rhombohedral Ba2CaC6O6N6 (R-3, rhombohedral)
functional: r2SCAN+U, scaled to measurement
Mn²⁺ emission energy (r2SCAN+U): 2.01 eV